B1 SiC by MS2 (remark: doubtful: it includes the strain energy of another functional's geometry) → total energy with respect to the Cm structure -121.2 meV per atom